Calculated properties

DD-RSH-CAM with spin-orbit coupling gives Tl3SbSe3 in R3m a calculated E$_{gap}$ of 1.3 eV. DFT-r2SCAN predicts that NiO$_{6}$VY$_{2}$ in P2$_{1}$/c, #14 has a calculated density of 5.81 g/cm³ and a crystal binding energy relative to isolated atoms of 6.48 eV atom⁻¹. DFT-HSE06 predicts that B$_{26}$O$_{40}$Pb in C2, #5 has a calculated E$_{gap}$ of 4.8 eV. DFT-r2SCAN predicts that HNiTi in P4/mmm, #123 has a calculated density of 6.23 g/cm³, an E$_{hull}$ (compound itself excluded from the hull) of 129 meV per atom, a crystal binding energy relative to isolated atoms of 4.26 eV atom⁻¹ and a density of states at the Fermi energy of 0.46 per eV per atom. DFT-r2SCAN gives CuLiTe in F$\bar{4}$3m, #216 a bulk modulus B$_{0}$ of 49 GPa. DFT-HSE06 predicts that SrMnN2 in R-3m has a calculated smallest direct band-gap energy E$_{g}$,dir of 2.21 eV. r²SCAN+rVV10 predicts that Mn3Sb2S6 in C2 has a heat of formation of -0.7 eV atom⁻¹. HSEsol predicts that CdCsNaTe$_{2}$ in I$\bar{4}$m2, #119 has a magnetic moment per atom of 0.0 Bohr magnetons per atom. r²SCAN+rVV10 predicts that Cu$_{3}$MgS$_{4}$ in P$\bar{4}$m2, #115 has a calculated density of 3.89 g/cm³, a crystal binding energy relative to isolated atoms of 3.87 eV atom⁻¹ and a density of states at the Fermi energy of 0.825 per eV per atom. r²SCAN+rVV10 predicts that AuO$_{2}$Sc in P6$_{3}$/mmc, #194 has a heat of formation of -2.5 eV atom⁻¹. DFT-PBE predicts that Ge$_{2}$LuRu$_{2}$Ta in P$\bar{6}$2m, #189 has a magnetic moment per atom of 0.0 Bohr magnetons per atom. DFT-HSE06 predicts that AlMoO3 in R-3 has a calculated smallest direct band-gap energy E$_{g}$,dir of 3.00 eV and a calculated density of 5.81 g/cm³.